splitting of the Ge–H bond in GeH(GeH3)2–H (a cluster mimicking Ge) by molecular water under aqueous conditions, in neat water with 6 additional explicit waters, direct route without adduct formation by B3LYP-D4/C-PCM (remark: this method missed its lab check; ωB97M-V's barriers for Ge and SiGe are far above those from measured etch rates) -> rise in G at 25 °C evaluated between the same two points as the ωB97M-V barrier 184.0 kJ mol⁻¹
H2PO4⁻-assisted reaction Si(OSiH3)2(OH)-OSiH3 + H2O (aq, Si-O cleavage, SiO2 cluster model), 3 extra explicit H2O, [etchant] = 1 M, associative pathway by B3LYP-D4/C-PCM (remark: this method missed its lab check) -> rise in G at 25 °C evaluated between the same two points as the ωB97M-V barrier 57.0 kJ mol⁻¹
breaking of the silicon-silicon bond in Si(OH)3-SiH3 (a molecular model of silicon) by the OH⁻ ion in water, 2 extra explicit H2O, [etchant] = 1 M, associative pathway by B3LYP-D4/C-PCM (remark: this method missed its lab check) -> rise in G at 25 °C evaluated between the same two points as the ωB97M-V barrier 60.0 kJ mol⁻¹
Br2-mediated oxidation of the silicon model compound SiH(SiH3)2–H at the Si–H bond in aqueous solution, microsolvated by 3 additional waters, 1 mol/L etchant, concerted oxidation by B3LYP-D4/C-PCM (remark: this method missed its lab check; rough, as its top isn't a saddle) -> rise in G at 25 °C evaluated between the same two points as the ωB97M-V barrier 44.6 kJ mol⁻¹
aqueous cleavage of the Si-Si bond of Si(OSiH3)(SiH3)(OH)-SiH3 (a cluster model of silicon with oxygen) by HF, 3 extra explicit H2O, [etchant] = 1 M, associative pathway by B3LYP-D4/C-PCM (remark: this method missed its lab check) -> rise in G at 25 °C evaluated between the same two points as the ωB97M-V barrier 92.3 kJ mol⁻¹
H2SO4 attack on a Si(OSiH3)3-OH cluster representing SiO2 with Si–O bond rupture in aqueous medium, microsolvated by 3 additional H2O, c(preassociated etchant) = 1 mol/L, associative path by B3LYP-D4/C-PCM (remark: this method missed its lab check) -> rise in G at 25 °C evaluated between the same two points as the ωB97M-V barrier 69.6 kJ mol⁻¹
Ta–O bond scission in TaO(OH)2-OTaO(OH)2, a molecular model of Ta2O5, via acidic hydrolysis with H3O⁺ in water, extra explicit H2O: 3, etchant: 1 mol/L, reaction type: hydrolysis by B3LYP-D4/C-PCM (remark: this method missed its lab check; the metal has fewer neighbors than in many solids, so may react far more easily than its film; the metal may hold too few waters; ωB97M-V's barriers on metals are below measured ones; forms with a further bridge, which can be much lower, were left out) -> rise in G at 25 °C evaluated between the same two points as the ωB97M-V barrier 72.3 kJ mol⁻¹
Si–H bond cleavage by aqueous NH3 in Si(OSiH3)3-H (a cluster model of the native oxide on Si), 3 extra explicit H2O, [etchant] = 1 M, associative pathway by B3LYP-D4/C-PCM (remark: this method missed its lab check) -> rise in G at 25 °C evaluated between the same two points as the ωB97M-V barrier 152.5 kJ mol⁻¹
Si-O bond breaking by H3PO4(aq) plus H3O⁺(aq) in SiO2 modeled as a Si(OH)F2-OSiH3 cluster, microsolvated by 3 additional H2O, c(preassociated etchant) = 1 mol/L, associative path by B3LYP-D4/C-PCM (remark: this method missed its lab check) -> rise in G at 25 °C evaluated between the same two points as the ωB97M-V barrier 49.8 kJ mol⁻¹
water attack facilitated by HF(aq) on the SiN_x model cluster Si(NH2)2(OH)-NHSiH3 with rupture of the Si–N bond, 3 extra explicit H2O, [etchant] = 1 M, associative pathway by B3LYP-D4/C-PCM (remark: this method missed its lab check; probably overstates the barrier, as another protonated group would leave first; ωB97M-V's Si-N barriers are far below those from measured etch rates) -> rise in G at 25 °C evaluated between the same two points as the ωB97M-V barrier 53.3 kJ mol⁻¹
aqueous Ga-P scission with OH⁻ as the etching species (Ga(OH)2(H2O)-PH2 cluster for GaP), 1 further explicit water, etchant at 1 mol/L, hydrolysis by B3LYP-D4/C-PCM (remark: this method missed its lab check; the metal has fewer neighbors than in many solids, so may react far more easily than its film; the metal may hold too few waters; with so few waters the separated reactants lie too high, so the etchant seems too reactive; ωB97M-V's barriers on metals are below measured ones) -> rise in G at 25 °C evaluated between the same two points as the ωB97M-V barrier 118.8 kJ mol⁻¹
aqueous reaction between HF and SiH3-H that breaks the Si–H bond, 3 extra explicit H2O, [etchant] = 1 M, associative pathway by B3LYP-D4/C-PCM (remark: this method missed its lab check) -> rise in G at 25 °C evaluated between the same two points as the ωB97M-V barrier 95.9 kJ mol⁻¹
the aqueous cleavage of the In-O bond of In(OH)F(H2O)-OIn(OH)2(H2O) (a cluster model of In2O3) by F⁻, 3 further explicit waters, etchant at 1 mol/L, a path on which the metal first binds the new group by B3LYP-D4/C-PCM (remark: this method missed its lab check; rough, as its top isn't a saddle; the metal has fewer neighbors than in many solids, so may react far more easily than its film; the metal may hold too few waters; ωB97M-V's barriers on metals are below measured ones; forms with a further bridge, which can be much lower, were left out) -> rise in G at 25 °C evaluated between the same two points as the ωB97M-V barrier 27.9 kJ mol⁻¹
aqueous SiF3-OGe(OH)3 + HF reaction (Si–O cleavage, SiGe oxide cluster model), 3 extra explicit H2O, [etchant] = 1 M, associative pathway by B3LYP-D4/C-PCM (remark: this method missed its lab check) -> rise in G at 25 °C evaluated between the same two points as the ωB97M-V barrier 20.0 kJ mol⁻¹
etch reaction of Ge(GeH3)(OH)2-GeH3 with NH4⁺/HF2⁻ (germanium cluster model, Ge-Ge bond breaking, aqueous), 3 additional explicit water molecules, 1 M preassociated etchant, direct pathway without adduct formation by B3LYP-D4/C-PCM (remark: this method missed its lab check; ωB97M-V's barriers for Ge and SiGe are far above those from measured etch rates) -> rise in G at 25 °C evaluated between the same two points as the ωB97M-V barrier 133.1 kJ mol⁻¹
breaking of the Si–O bond in the SiO2 model compound Si(OH)3-OSiH3 by HF combined with ethanoic acid under aqueous conditions, microsolvated by 3 additional H2O, c(preassociated etchant) = 1 mol/L, associative path by B3LYP-D4/C-PCM (remark: this method missed its lab check) -> rise in G at 25 °C evaluated between the same two points as the ωB97M-V barrier 46.0 kJ mol⁻¹